First-principles data

ωB97M-V//ωB97X-D3(BJ) predicts that gaseous Mn(CO)4 (name: tetracarbonylmanganese) (remark: a ground state's spin is unsure) has a Mn 3d share of the orbital emptied by vertical ionization of 76 %, a C 2p share of the orbital emptied by vertical ionization of 12 %, a O 2p share of the orbital emptied by vertical ionization of 11 % and a root-mean-square radius of the orbital emptied by vertical ionization of 1.4 Å.